DFT results

Calculations on (cyclopentadienyl)tris(dimethylamido)hafnium adsorbed on (110) face of molybdenum with a half monolayer of atomic oxygen adsorbed in threefold hollow positions (2×1 periodicity) (1.12 nm² supercell) with transition-state theory on rev-vdW-DF2//r2SCAN+rVV10 (remark: not checked against measurements; crowded by its periodic images) yield an Arrhenius E_des for intact molecular desorption at 250 °C of 1.29 eV, a log10 of the molecular desorption rate constant in s⁻¹ at 150 °C of 7.6, a log10 of the molecular desorption rate constant in s⁻¹ at 250 °C of 10.5 and a log10 of the molecular desorption rate constant in s⁻¹ at 350 °C of 12.5. Calculations on the reaction Ge-H* + Si3H8 → Ge-SiH3* + SiH3(SiH3) on H-covered Si0.5Ge0.5(100)-(2×1) in which both atoms of every dimer carry one H each (1.22 nm² supercell, gas pressure 10 Pa) with transition-state theory on ωB97M-V//r2SCAN+rVV10 (remark: r2SCAN+rVV10 missed its lab check on sticking probabilities; one random arrangement of the alloy; with estimated vibrations) yield a log10(k/s⁻¹) from the adsorbed state at 250 °C of -11.9. With r2SCAN+rVV10, we obtain for the reaction Co(CO)3(NO) → Co(CO)2(NO)* + CO* at a full inhibitor layer of butanethiol (bound by BuSH → C4H9S* + ½ H2; 6.1 per nm²) on clean Cu(111) surface (1.48 nm² supercell) (remark: not checked against measurements; from a constrained structure, not a true saddle; the inhibitors move aside, over an unknown barrier) a ΔETS (vs. separated reactants) of 3.25 eV, a surface reaction barrier starting from the adsorbed state of 3.57 eV and a transition-state energy difference between the inhibited and uninhibited surfaces (inhibited − uninhibited, each at its best site) of 4.16 eV. With transition-state theory on optB88-vdW//r2SCAN+rVV10, we obtain for trihydrido(trimethylamine)aluminium adsorbed on a full inhibitor layer of (dimethylamino)trimethylsilane (bound by SiMe3(NMe2) → SiC5H14N* + ½ H2; 1.9 per nm²), less one molecule per cell, on clean Ru(0001) surface (1.57 nm² supercell, gas pressure 10 Pa) (remark: not checked against measurements; with estimated vibrations) a log10(equilibrium coverage) of the molecularly adsorbed species at 250 °C, as a fraction of sites and with reactions neglected of 0.0. With optB88-vdW//r2SCAN+rVV10, we obtain for MoCl5 adsorbed on a full inhibitor layer of butanethiol (bound by BuSH → C4H9S* + ½ H2; 7.0 per nm²), less one molecule per cell, on bare Rh(111) (0.99 nm² cell) (remark: not checked against measurements; its electronic state is in doubt; r2SCAN+rVV10's magnetism here may be an artefact; the adsorbed precursor is ionized, so this holds only at about one per cell; the reference layer relaxed to a lower form) an adsorption energy of the intact molecule, negative when bound of -1.42 eV. With rev-vdW-DF2//r2SCAN+rVV10, we obtain for the reaction N-H* + Ru(EtCp)2 → N-Ru(EtCp)* + EtCpH (Ru(EtCp)2 = bis(ethylcyclopentadienyl)ruthenium) on amino-functionalized HfO2(001) (monoclinic phase, μ-NH2 coverage 3.8/nm², μ-OH coverage 3.8/nm²) (1.06 nm² supercell) (remark: r2SCAN+rVV10 missed its lab check on barriers; crowded by its periodic images; the slab has a lower form) a surface reaction barrier starting from the adsorbed state of 2.56 eV. Calculations on tricarbonyl(trimethylenemethane)ruthenium adsorbed on a full inhibitor layer of ethanol (bound by EtOH + OH* → C2H5O* + H2O; 4.5 per nm²), less one molecule per cell, on hydroxylated monoclinic ZrO2(-111), with 4.5 bridging OH per nm² (1.33 nm² cell) with transition-state theory on ωB97M-V//r2SCAN+rVV10 (remark: not checked against measurements; with estimated vibrations) yield an Arrhenius E_des for intact molecular desorption at 250 °C of 0.89 eV, a log10 of the molecular desorption rate constant in s⁻¹ at 150 °C of 6.8, a log10 of the molecular desorption rate constant in s⁻¹ at 250 °C of 8.9 and a log10 of the molecular desorption rate constant in s⁻¹ at 350 °C of 10.2. Calculations on tetrakis(dimethylamido)hafnium adsorbed on a full inhibitor layer of (dimethylamino)dimethyl(octyl)silane (bound by SiMe2(nOct)(NMe2) → SiC11H26N* + CH3*; 1.3 per nm²), less one molecule per cell, on clean W(110) surface (1.48 nm² supercell, gas pressure 10 Pa) with transition-state theory on r2SCAN+rVV10 (remark: not checked against measurements; with estimated vibrations) yield a log10(equilibrium coverage) of the molecularly adsorbed species at 250 °C, as a fraction of sites and with reactions neglected of -5.1. Calculations on MoO2Cl2 adsorbed on a full inhibitor layer of butanal (bound by butanal → C4H7O* + ½ H2; 6.1 per nm²), less one molecule per cell, on clean Co(0001) surface (1.47 nm² supercell, gas pressure 10 Pa) with transition-state theory on r2SCAN+rVV10 (remark: not checked against measurements; it binds more strongly between the inhibitors; the reference layer relaxed to a lower form; with estimated vibrations) yield a log10(equilibrium coverage) of the molecularly adsorbed species at 400 °C, as a fraction of sites and with reactions neglected of -10.1. With r2SCAN+rVV10, we obtain for the reaction O-[C3H9Si]* + NiCp2 → O-Ni(C5H5)* + [C3H9Si]C5H5 (NiCp2 = bis(cyclopentadienyl)nickel) at a full inhibitor layer of (dimethylamino)trimethylsilane (bound by SiMe3(NMe2) + H* → SiC3H9* + C2H7N; 0.7 per nm²) on methylated amorphous SiO2 with 2.8 Si-CH3/nm² and 1.4 OH/nm² (model of SiOCH) (1.45 nm² supercell) (remark: an unconfirmed saddle; its electronic state is in doubt; one patch of a glass that a learned potential made; the slab may have a lower form) a Bader net atomic charge of the reacting O at the saddle point of -1.59 e, a Bader net atomic charge of the reacting Si at the saddle point of 2.87 e, a Bader net atomic charge of the reacting Ni at the saddle point of 0.91 e and a Bader net atomic charge of the reacting C at the saddle point of -0.46 e. With rev-vdW-DF2//r2SCAN+rVV10, we obtain for an inhibitor layer of benzoic acid (bound by PhCOOH → C7H5O2* + ½ H2) on TiN (100), bare (1.78 nm² supercell) (remark: r2SCAN+rVV10 missed its lab check on layers' densities and losses; its electronic state is in doubt) a differential reaction energy per molecule between coverages of 0 and 0.6 nm⁻² of -2.25 eV. With transition-state theory on ωB97M-V//r2SCAN+rVV10, we obtain for the reaction Si-H* + HfCp(NMe2)3 → Si-Hf(C5H5)(NMe2)2* + HNMe2 (HfCp(NMe2)3 = (cyclopentadienyl)tris(dimethylamido)hafnium) on (0001) face of 4H-SiC with a single hydrogen atom on every outermost silicon (0.98 nm² supercell, gas pressure 10 Pa) (remark: r2SCAN+rVV10 missed its lab check on sticking probabilities; from a constrained structure, not a true saddle; on the hexagonally stacked one of this polytype's two terraces; with estimated vibrations) an Arrhenius parameter Ea for the rate constant from the adsorbed state at 250 °C of 1.83 eV, a log10(k/s⁻¹) from the adsorbed state at 250 °C of -7.1 and a lg of the reactive collision probability at the surface at 250 °C of -19.3. Calculations on H2 adsorbed on amorphous Ta2O5 with 4.7 OH nm⁻² after the reaction O-H* + MoO2Br2 → O-MoO2Br* + HBr (1.27 nm² supercell) with transition-state theory on r2SCAN+rVV10 (remark: not checked against measurements; one patch of a glass that a learned potential made; the precursor's own reaction is doubtful; the reference surface relaxed to a lower form; the slab has a lower form) yield an Arrhenius E_des for intact molecular desorption at 250 °C of 0.01 eV, a log10 A (s⁻¹), molecular desorption, 250 °C of 12.4, a log10 of the molecular desorption rate constant in s⁻¹ at 150 °C of 12.3, a log10 of the molecular desorption rate constant in s⁻¹ at 250 °C of 12.3, a log10 of the molecular desorption rate constant in s⁻¹ at 350 °C of 12.3 and a log10 of the molecular desorption rate constant in s⁻¹ at 450 °C of 12.3. With transition-state theory on rev-vdW-DF2//r2SCAN+rVV10, we obtain for the reaction Hf(NMe2)4 → C8H23HfN4* + H* (by C-H scission; Hf(NMe2)4 = tetrakis(dimethylamido)hafnium) on TiC (100), bare (1.21 nm² supercell, gas pressure 10 Pa) (remark: this method missed its lab check on sticking probabilities; the product can fall back, so it assumes a further step that takes 1 s) a base-10 logarithm of the per-site net rate in s⁻¹ at 150 °C, assuming no competing reactions of -6.2, a base-10 logarithm of the per-site net rate in s⁻¹ at 250 °C, assuming no competing reactions of -4.8, a base-10 logarithm of the per-site net rate in s⁻¹ at 350 °C, assuming no competing reactions of -5.8 and a base-10 logarithm of the per-site net rate in s⁻¹ at 450 °C, assuming no competing reactions of -7.5. Calculations on the reaction C4H12NSi* → CH3* + C3H9NSi* at a full inhibitor layer of (dimethylamino)trimethylsilane (bound by SiMe3(NMe2) → SiC4H12N* + CH3*; 1.1 per nm²) on bare WC(0001) with W termination (0.88 nm² supercell) with RPBE//r2SCAN+rVV10 (remark: r2SCAN+rVV10 missed its lab check on layers' densities and losses; the products may lie far above their lowest places) yield an energy change of reaction, with the products still adsorbed of 0.04 eV. Calculations on the reaction Ir(MeCp)(chd) → Ir(MeCp)* + chd (Ir(MeCp)(chd) = (1,3-cyclohexadiene)(methylcyclopentadienyl)iridium) on amorphous Si3N4 with 4.3 NH2 and 4.3 NH per nm² (1.16 nm² cell, gas at 10 Pa) with transition-state theory on optB88-vdW//r2SCAN+rVV10 (remark: r2SCAN+rVV10 missed its lab check on sticking probabilities; a higher saddle may lie on the way; a lower path may exist; its edge-sharing tetrahedra may be unusually reactive; one patch of a glass that a learned potential made; the saddle covers only part of the step; the slab has a lower form; with estimated vibrations) yield a log10(k/s⁻¹) from the adsorbed state at 250 °C of -15.5.